InAl2P3 [P3m1], +2.4% shear strain between [0001] and [1-100]
functional: GFN1-xTB (tight binding)
elastic strain energy: 1.127 meV/atom
shear stress component: 0.646 GPa

MoW3Nb4 [Pm], -3% biaxial strain parallel to (001)
functional: PET-MAD-S 1.6 (machine-learned potential)
elastic strain energy: 25.08 meV/atom
⟨σ∥⟩ (tension positive): -8.216 GPa

NiAl7 [P-6m2], +2.25% biaxial strain in the (0001) plane
functional: EAM (force field)
elastic strain energy: 6.297 meV/atom
⟨σ∥⟩ (tension positive): 2.688 GPa

Zn2SeTe [R3m], +0.5% biaxial strain parallel to (0001)
functional: LDA
elastic strain energy: 0.476 meV/atom
⟨σ∥⟩ (tension positive): 0.587 GPa

Mg2AsO5 [Pnnm], -2% uniaxial strain along [010]
functional: SevenNet-0 (machine-learned potential)
elastic strain energy: 1.256 meV/atom
tension-positive uniaxial stress: -1.448 GPa

GeSi3 [P3m1], +1.2% biaxial strain parallel to (0001)
functional: Tersoff (force field)
elastic strain energy: 3.758 meV/atom
⟨σ∥⟩ (tension positive): 2.397 GPa

Si4GeCSn2 [Cm], -0.75% biaxial strain parallel to (001)
functional: MACE-MPA-0 (machine-learned potential)
elastic strain energy: 0.929 meV/atom
⟨σ∥⟩ (tension positive): -0.941 GPa

rock-salt zinc oxide [Fm-3m], -2% biaxial strain parallel to (111)
functional: rigid-ion Morse (force field)
elastic strain energy: 9.491 meV/atom
⟨σ∥⟩ (tension positive): -8.693 GPa

Mo2W3 [C2/m], under +3% shear between [001] and [010]
functional: PET-MAD-S 1.6 (machine-learned potential)
elastic strain energy: 4.832 meV/atom
shear stress component: 3.291 GPa

FeLa2NaO6 [R-3], +1% biaxial strain parallel to (11-20)
functional: SevenNet-0 (machine-learned potential)
elastic strain energy: -0.024 meV/atom
⟨σ∥⟩ (tension positive): 0.479 GPa

Cd4SSe3 [Cm], +3% uniaxial deformation along [010]
functional: AM05
elastic strain energy: 3.444 meV/atom
tension-positive uniaxial stress: 1.348 GPa

SiC (silicon carbide) [P3m1], -0.75% biaxial strain parallel to (0001)
functional: PET-OMat-S (machine-learned potential)
elastic strain energy: 2.161 meV/atom
⟨σ∥⟩ (tension positive): -4.475 GPa

wurtzite InSb [P63mc], +1% biaxial strain in the (11-20) plane
functional: PBE
elastic strain energy: 1.561 meV/atom
⟨σ∥⟩ (tension positive): 0.700 GPa

Ru2TaTi [P4/mmm], +0.5% uniaxial deformation along [001]
functional: SevenNet-l3i5 (machine-learned potential)
elastic strain energy: 0.094 meV/atom
tension-positive uniaxial stress: 0.386 GPa

ZnInGaTe4 [C2], -3% biaxial strain in the (001) plane
functional: PET-OMat-S (machine-learned potential)
elastic strain energy: 12.64 meV/atom
⟨σ∥⟩ (tension positive): -2.093 GPa

SnTiS4 [P-3m1], +2.4% biaxial strain parallel to (0001)
functional: PET-MAD-S 1.6+D3(BJ) (machine-learned potential)
elastic strain energy: 12.43 meV/atom
⟨σ∥⟩ (tension positive): 3.763 GPa

TiSnBa2O6 [Fm-3m], +2% uniaxial deformation along [001]
functional: MACE-MPA-0 (machine-learned potential)
elastic strain energy: 3.342 meV/atom
tension-positive uniaxial stress: 3.784 GPa

CaB6 (calcium hexaboride) [Pm-3m], +2.4% biaxial strain parallel to (110)
functional: PBE
elastic strain energy: 9.651 meV/atom
⟨σ∥⟩ (tension positive): 6.330 GPa

Ti4NiP [P4/mcc], +0.75% biaxial strain in the (100) plane
functional: PET-OMat-S (machine-learned potential)
elastic strain energy: 0.962 meV/atom
⟨σ∥⟩ (tension positive): 1.401 GPa

Sn8AuPt [C222], +2.4% (010) biaxial strain, out-of-plane dimension fixed
functional: PET-OMAD-S (machine-learned potential)
elastic strain energy: 11.61 meV/atom
⟨σ∥⟩ (tension positive): 3.046 GPa

Ge3Si3N8 [R3], -1.5% uniaxial deformation along [0001]
functional: PET-OMAD-S (machine-learned potential)
elastic strain energy: 3.081 meV/atom
tension-positive uniaxial stress: -6.472 GPa

Cd6S3SeTe2 [P3m1], +4.5% biaxial strain parallel to (0001)
functional: PBE
elastic strain energy: 24.48 meV/atom
⟨σ∥⟩ (tension positive): 2.902 GPa

Ga5InN6 [Cm], +4.5% (001) biaxial strain, out-of-plane dimension fixed
functional: PBEsol
elastic strain energy: 53.58 meV/atom
⟨σ∥⟩ (tension positive): 15.13 GPa

Ti2VTa2C5 [R-3m], +3% biaxial strain in the (0001) plane
functional: PET-OMAD-S (machine-learned potential)
elastic strain energy: 27.31 meV/atom
⟨σ∥⟩ (tension positive): 14.11 GPa

hexagonal zinc selenide, +1.5% biaxial strain parallel to (0001)
functional: PET-MAD-S 1.6 (machine-learned potential)
elastic strain energy: 3.838 meV/atom
⟨σ∥⟩ (tension positive): 1.774 GPa

WMoS4 [R3m], +2% uniaxial strain along [11-20]
functional: SevenNet-l3i5+D3(BJ) (machine-learned potential)
elastic strain energy: 3.209 meV/atom
tension-positive uniaxial stress: 2.989 GPa

Cu3Co2 [R-3m], +1.5% biaxial strain parallel to (0001)
functional: EAM (force field)
elastic strain energy: 4.447 meV/atom
⟨σ∥⟩ (tension positive): 3.880 GPa

spinel cadmium gallate, +2% uniaxial deformation along [110], cell otherwise fixed
functional: PET-MAD-S 1.6 (machine-learned potential)
elastic strain energy: 3.779 meV/atom
tension-positive uniaxial stress: 5.286 GPa

RuZrBa2O6 [Fm-3m], -3% (001) biaxial strain, out-of-plane dimension fixed
functional: SevenNet-0 (machine-learned potential)
elastic strain energy: 32.60 meV/atom
⟨σ∥⟩ (tension positive): -13.26 GPa

PtNiAl2 [P4/mmm], +2.25% shear strain between [010] and [001]
functional: CHGNet 0.3.0 (machine-learned potential)
elastic strain energy: 1.113 meV/atom
shear stress component: 1.216 GPa

Ga2AsBr [R3m], -0.5% biaxial strain parallel to (0001)
functional: LDA
elastic strain energy: 0.353 meV/atom
⟨σ∥⟩ (tension positive): -0.442 GPa

NiPt2Co [Pmmm], -4.5% (001) biaxial strain, out-of-plane dimension fixed
functional: EAM (force field)
elastic strain energy: 84.21 meV/atom
⟨σ∥⟩ (tension positive): -25.63 GPa